Relaxed structures from a DFT study of HI adsorbed on Mo(110) precovered with 2.3 (Cp) per nm²

They can include metastable forms and reference structures, such as a clean host or a free molecule. Learned potentials proposed many of the starting structures, and made any amorphous part.

A slab (C20H21IMo100), relaxed in rev-vdW-DF2 with the first 50 atoms held:
142
Lattice="13.6343 0 0 -4.5448 12.8545 0 0 0 22.5" pbc="T T F"
Mo 0 0 6
Mo 2.727 0 6
Mo 5.454 0 6
Mo 8.181 0 6
Mo 10.907 0 6
Mo -0.909 2.571 6
Mo 1.818 2.571 6
Mo 4.545 2.571 6
Mo 7.272 2.571 6
Mo 9.998 2.571 6
Mo -1.818 5.142 6
Mo 0.909 5.142 6
Mo 3.636 5.142 6
Mo 6.363 5.142 6
Mo 9.089 5.142 6
Mo -2.727 7.713 6
Mo 0 7.713 6
Mo 2.727 7.713 6
Mo 5.454 7.713 6
Mo 8.181 7.713 6
Mo -3.636 10.284 6
Mo -0.909 10.284 6
Mo 1.818 10.284 6
Mo 4.545 10.284 6
Mo 7.272 10.284 6
Mo 0.909 1.286 8.226
Mo 3.636 1.286 8.226
Mo 6.363 1.286 8.226
Mo 9.089 1.286 8.226
Mo 11.816 1.286 8.226
Mo 0 3.856 8.226
Mo 2.727 3.856 8.226
Mo 5.454 3.856 8.226
Mo 8.181 3.856 8.226
Mo 10.907 3.856 8.226
Mo -0.909 6.427 8.226
Mo 1.818 6.427 8.226
Mo 4.545 6.427 8.226
Mo 7.272 6.427 8.226
Mo 9.999 6.427 8.226
Mo -1.818 8.998 8.226
Mo 0.909 8.998 8.226
Mo 3.636 8.998 8.226
Mo 6.363 8.998 8.226
Mo 9.089 8.998 8.226
Mo -2.727 11.569 8.226
Mo 0 11.569 8.226
Mo 2.727 11.569 8.226
Mo 5.454 11.569 8.226
Mo 8.181 11.569 8.226
Mo 10.896 0.019 10.45
Mo 4.545 2.584 10.436
Mo 10.014 2.584 10.442
Mo -1.815 5.152 10.403
Mo 0.015 7.726 10.436
Mo 2.723 7.713 10.437
Mo 8.159 7.717 10.424
Mo -0.905 10.29 10.45
Mo 1.821 10.309 10.447
Mo 10.005 10.257 10.426
Mo -1.84 12.843 10.446
Mo 3.635 12.852 10.435
Mo 5.446 0.016 10.484
Mo -0.887 2.567 10.468
Mo 1.837 2.556 10.458
Mo 7.284 2.558 10.475
Mo 0.893 5.144 10.467
Mo 6.363 5.128 10.454
Mo 9.071 5.149 10.454
Mo 3.619 5.159 10.471
Mo 5.455 7.704 10.457
Mo 10.902 7.716 10.477
Mo 4.553 10.277 10.466
Mo 7.296 10.285 10.459
Mo 9.074 12.85 10.469
Mo 0.04 3.819 12.544
Mo 9.992 6.423 12.525
Mo 5.487 11.56 12.535
Mo 8.148 11.592 12.549
Mo 6.358 1.294 12.553
Mo 10.881 3.828 12.581
Mo 2.721 3.885 12.556
Mo 5.451 3.861 12.565
Mo 4.509 6.45 12.578
Mo 0.877 8.963 12.59
Mo 3.661 8.978 12.598
Mo -2.715 11.573 12.598
Mo 2.676 11.588 12.619
Mo 0.915 1.243 12.714
Mo 3.646 1.323 12.719
Mo 9.071 1.256 12.697
Mo 11.804 1.323 12.713
Mo 8.213 3.849 12.682
Mo -0.943 6.387 12.672
Mo 7.25 6.422 12.698
Mo 1.807 6.468 12.713
Mo -1.784 8.973 12.651
Mo 6.374 8.998 12.681
Mo 9.079 8.983 12.712
Mo -0.038 11.601 12.667
C 11.014 2.753 14.641
C 9.784 3.626 14.639
C 9.008 7.24 14.643
C 1.063 7.753 14.632
C -0.115 8.689 14.644
C -2.878 12.692 14.648
C 0.512 6.383 14.738
C -1.319 7.832 14.729
C -1.655 11.817 14.654
C 2.156 1.235 14.762
C 10.527 1.354 14.755
C 8.626 2.711 14.754
C 7.667 6.657 14.834
C 6.745 7.794 14.773
C 7.544 9.036 14.779
C -0.491 12.728 14.765
C 9.094 1.358 14.935
C -0.922 6.452 14.91
H 9.899 6.663 14.937
C 8.96 8.691 14.87
C 3.589 1.226 14.957
I 3.72 10.458 15.028
H 11.138 0.549 15.175
H 1.545 2.042 15.177
H 7.661 3.024 15.166
H 11.869 3.07 15.248
H 9.799 4.535 15.247
H 1.086 5.551 15.155
H 5.752 7.746 15.223
H 1.935 8.022 15.233
H -2.255 8.196 15.157
H 7.161 9.966 15.204
H -3.742 12.376 15.241
H 0.476 12.409 15.168
H -0.045 9.578 15.281
H -1.679 10.91 15.265
H 8.525 0.569 15.423
H 4.154 2.018 15.445
H -1.518 5.689 15.409
H 7.483 5.795 15.478
H 9.656 9.25 15.499
H 2.372 10.141 16.233

A slab (C20H21IMo100), relaxed in rev-vdW-DF2 with the first 50 atoms held:
142
Lattice="13.6343 0 0 -4.5448 12.8545 0 0 0 22.5" pbc="T T F"
Mo 0 0 6
Mo 2.727 0 6
Mo 5.454 0 6
Mo 8.181 0 6
Mo 10.907 0 6
Mo -0.909 2.571 6
Mo 1.818 2.571 6
Mo 4.545 2.571 6
Mo 7.272 2.571 6
Mo 9.998 2.571 6
Mo -1.818 5.142 6
Mo 0.909 5.142 6
Mo 3.636 5.142 6
Mo 6.363 5.142 6
Mo 9.089 5.142 6
Mo -2.727 7.713 6
Mo 0 7.713 6
Mo 2.727 7.713 6
Mo 5.454 7.713 6
Mo 8.181 7.713 6
Mo -3.636 10.284 6
Mo -0.909 10.284 6
Mo 1.818 10.284 6
Mo 4.545 10.284 6
Mo 7.272 10.284 6
Mo 0.909 1.286 8.226
Mo 3.636 1.286 8.226
Mo 6.363 1.286 8.226
Mo 9.089 1.286 8.226
Mo 11.816 1.286 8.226
Mo 0 3.856 8.226
Mo 2.727 3.856 8.226
Mo 5.454 3.856 8.226
Mo 8.181 3.856 8.226
Mo 10.907 3.856 8.226
Mo -0.909 6.427 8.226
Mo 1.818 6.427 8.226
Mo 4.545 6.427 8.226
Mo 7.272 6.427 8.226
Mo 9.999 6.427 8.226
Mo -1.818 8.998 8.226
Mo 0.909 8.998 8.226
Mo 3.636 8.998 8.226
Mo 6.363 8.998 8.226
Mo 9.089 8.998 8.226
Mo -2.727 11.569 8.226
Mo 0 11.569 8.226
Mo 2.727 11.569 8.226
Mo 5.454 11.569 8.226
Mo 8.181 11.569 8.226
Mo 5.463 0.005 10.41
Mo 10.881 0.008 10.417
Mo 12.722 2.545 10.448
Mo 7.28 2.588 10.439
Mo 10.001 2.575 10.446
Mo 0.92 5.143 10.437
Mo 9.11 5.153 10.447
Mo 2.712 7.699 10.447
Mo 10.906 7.712 10.429
Mo -0.901 10.303 10.442
Mo 4.574 10.277 10.443
Mo 7.274 10.307 10.442
Mo 2.715 0.021 10.466
Mo 8.17 0.004 10.46
Mo 1.803 2.589 10.459
Mo 4.556 2.557 10.47
Mo -1.802 5.137 10.478
Mo 3.665 5.127 10.475
Mo 6.362 5.143 10.453
Mo -0.021 7.723 10.469
Mo 5.444 7.714 10.486
Mo 8.159 7.726 10.489
Mo -3.618 10.277 10.456
Mo 1.836 10.28 10.453
Mo -4.539 12.842 10.464
Mo 3.583 1.312 12.545
Mo 1.802 6.416 12.543
Mo 2.75 11.527 12.546
Mo 9.059 1.278 12.643
Mo 11.812 1.284 12.598
Mo 8.159 3.806 12.595
Mo 2.765 3.866 12.561
Mo -0.903 6.421 12.554
Mo 4.595 6.427 12.632
Mo 7.264 6.435 12.614
Mo 10.044 6.383 12.607
Mo 9.066 9.027 12.55
Mo -0.017 11.537 12.575
Mo 5.426 11.53 12.607
Mo 8.215 11.544 12.55
Mo 6.344 1.227 12.673
Mo 0.867 1.279 12.715
Mo 10.95 3.81 12.669
Mo 0.031 3.874 12.716
Mo 5.499 3.85 12.719
Mo 3.574 8.945 12.666
Mo -1.846 8.972 12.708
Mo 0.861 9.015 12.682
Mo -2.685 11.57 12.709
Mo 6.403 9.054 12.812
C 4.02 10.509 14.523
C 12.932 1.517 14.641
C 11.694 2.375 14.649
C 8.237 2.745 14.635
C 6.955 3.536 14.632
C 5.542 10.439 14.639
C 0.163 10.46 14.642
C -1.07 11.325 14.638
C 7.841 1.319 14.719
C 5.854 2.548 14.735
C 0.448 2.451 14.755
C 12.16 3.778 14.762
C 4.64 8.254 14.777
C -0.31 9.062 14.756
C 3.505 9.156 14.819
C -2.226 10.398 14.754
C 6.408 1.222 14.907
C -1.744 9.049 14.94
C 5.888 9.025 14.908
C -0.044 3.796 14.955
I 8.741 6.839 15.042
H 3.479 11.35 14.987
H 8.508 0.557 15.135
H 12.926 0.604 15.245
H 1.413 2.148 15.171
H 4.877 2.803 15.155
H 11.534 4.581 15.167
H 4.57 7.223 15.155
H 0.302 8.256 15.177
H -3.19 10.704 15.174
H 1.022 10.787 15.238
H 6.093 11.202 15.203
H -1.059 12.242 15.238
H 10.852 2.047 15.265
H 9.047 3.112 15.276
H 6.913 4.436 15.251
H 5.897 0.401 15.407
H 0.51 4.593 15.447
H -2.292 8.257 15.446
H 2.6 8.965 15.397
H 6.644 8.755 15.647
H 8.824 5.415 16.148

A slab (C20H21IMo100), relaxed in rev-vdW-DF2 with the first 50 atoms held:
142
Lattice="13.6343 0 0 -4.5448 12.8545 0 0 0 22.5" pbc="T T F"
Mo 0 0 6
Mo 2.727 0 6
Mo 5.454 0 6
Mo 8.181 0 6
Mo 10.907 0 6
Mo -0.909 2.571 6
Mo 1.818 2.571 6
Mo 4.545 2.571 6
Mo 7.272 2.571 6
Mo 9.998 2.571 6
Mo -1.818 5.142 6
Mo 0.909 5.142 6
Mo 3.636 5.142 6
Mo 6.363 5.142 6
Mo 9.089 5.142 6
Mo -2.727 7.713 6
Mo 0 7.713 6
Mo 2.727 7.713 6
Mo 5.454 7.713 6
Mo 8.181 7.713 6
Mo -3.636 10.284 6
Mo -0.909 10.284 6
Mo 1.818 10.284 6
Mo 4.545 10.284 6
Mo 7.272 10.284 6
Mo 0.909 1.286 8.226
Mo 3.636 1.286 8.226
Mo 6.363 1.286 8.226
Mo 9.089 1.286 8.226
Mo 11.816 1.286 8.226
Mo 0 3.856 8.226
Mo 2.727 3.856 8.226
Mo 5.454 3.856 8.226
Mo 8.181 3.856 8.226
Mo 10.907 3.856 8.226
Mo -0.909 6.427 8.226
Mo 1.818 6.427 8.226
Mo 4.545 6.427 8.226
Mo 7.272 6.427 8.226
Mo 9.999 6.427 8.226
Mo -1.818 8.998 8.226
Mo 0.909 8.998 8.226
Mo 3.636 8.998 8.226
Mo 6.363 8.998 8.226
Mo 9.089 8.998 8.226
Mo -2.727 11.569 8.226
Mo 0 11.569 8.226
Mo 2.727 11.569 8.226
Mo 5.454 11.569 8.226
Mo 8.181 11.569 8.226
Mo 5.47 0.016 10.436
Mo 10.907 -0.001 10.425
Mo 13.61 -0.001 10.444
Mo -0.9 2.568 10.431
Mo 1.813 2.557 10.446
Mo 4.542 2.572 10.446
Mo 7.261 2.597 10.43
Mo 3.617 5.129 10.448
Mo 9.087 5.136 10.42
Mo -2.707 7.718 10.443
Mo 2.745 7.697 10.445
Mo 5.455 7.717 10.435
Mo -3.628 10.285 10.441
Mo -0.896 10.293 10.404
Mo 8.19 0.01 10.468
Mo 10.005 2.554 10.468
Mo -1.816 5.138 10.486
Mo 0.898 5.139 10.467
Mo 6.349 5.16 10.469
Mo 0.026 7.702 10.462
Mo 8.191 7.703 10.485
Mo 1.805 10.289 10.466
Mo 4.534 10.291 10.47
Mo 7.279 10.273 10.478
Mo -1.818 12.847 10.476
Mo 8.165 3.842 12.549
Mo 0.953 8.95 12.547
Mo -2.777 11.563 12.543
Mo 6.343 1.266 12.62
Mo 9.081 1.263 12.569
Mo 10.837 3.843 12.566
Mo 2.761 3.884 12.597
Mo 7.29 6.431 12.555
Mo -1.822 8.967 12.569
Mo 3.605 9.025 12.555
Mo 6.393 8.991 12.614
Mo 8.225 11.544 12.553
Mo 5.446 11.608 12.613
Mo 3.672 1.25 12.652
Mo 0.904 1.264 12.658
Mo 11.814 1.281 12.68
Mo -0.028 3.809 12.685
Mo 5.426 3.88 12.661
Mo 1.842 6.396 12.707
Mo 9.983 6.388 12.717
Mo -0.902 6.461 12.698
Mo 4.577 6.467 12.685
Mo 9.153 9.013 12.71
Mo -0.03 11.52 12.678
Mo 2.69 11.59 12.71
C 5.261 0.976 14.648
C 11.867 2.983 14.619
C 3.823 4.14 14.642
C 2.631 5.061 14.642
C -1.665 7.93 14.628
C -2.892 8.805 14.638
C 4.077 0.082 14.724
C 6.469 0.078 14.652
C 5.016 5.016 14.733
C 1.406 11.543 14.734
C -0.39 1.125 14.797
C 0.464 2.321 14.77
C -0.401 3.51 14.815
C 3.165 6.437 14.755
C -2.151 6.533 14.751
C 9.582 7.897 14.775
C 11.854 1.538 14.856
H 10.978 3.583 14.899
C 4.597 6.384 14.925
C -0.032 11.57 14.907
C 10.05 6.542 14.953
H 3.115 0.409 15.133
H 5.98 4.673 15.125
I 5.548 10.213 15.051
H 1.996 10.72 15.149
H -0.052 0.167 15.197
H 1.453 2.329 15.233
H -1.538 5.746 15.194
H 2.582 7.265 15.166
H -0.8 8.245 15.221
H 8.627 8.221 15.203
H -2.87 9.732 15.219
H 7.323 0.37 15.27
H 5.295 1.868 15.28
H 3.773 3.248 15.275
H 1.773 4.778 15.256
H 11.074 0.993 15.388
H 5.198 7.159 15.396
H -0.608 10.796 15.413
H -0.189 4.33 15.508
H 9.49 5.757 15.459
H 7.007 10.59 16.053
